Simulation summary

At the r2SCAN with spin-orbit coupling level, HgInPSe (space group #160) shows an E_inv (r2SCAN, negative for inverted bands) of 0.19 eV.